Simulation summary

- Sr2HfSnO6 (space group Fm-3m, No. 225), under 6 GPa pressure: r²SCAN orientationally averaged effective hole mass (harmonic average) 1.161 m_0